Simulation summary

[r²SCAN] Sr2YCu2NbO8 (P4/mmm): E_form = -2.6 eV atom⁻¹
[DD-RSH-CAM] Ba3P6O6N8 (P-3), nitrogen-on-oxygen antisite (N_O): (+1/0) donor level above the valence band = 0.89 eV, (+1/0) donor level below the conduction band = 6.54 eV, (0/-1) acceptor level above the valence band = 2.35 eV, (0/-1) acceptor level below the conduction band = 5.08 eV
[r²SCAN] Pr6N3S4Br (Pnma), (101) face, terminated by S (out of PrNS), with Pr, Pr, S, N, Pr2NS2, S, Pr, PrN (out of PrNS) and Pr beneath, from the bulk band edges (remark: 4f levels left out): IP = 5.0 eV
[HSE] Li2SnSe3 (Cc), Sb on Sn's site: (+1/0) donor level above the valence band = 1.22 eV, (+1/0) donor level below the conduction band = 0.99 eV, (0/-1) acceptor level above the valence band = 1.64 eV, (0/-1) acceptor level below the conduction band = 0.57 eV